SnZnO₃ (space group R3c) was studied in hybrid DFT (HSE06) (remark: doubtful: it includes the strain energy of another functional's geometry), where its relative energy vs. the R32 polymorph equals -24.94 meV per atom.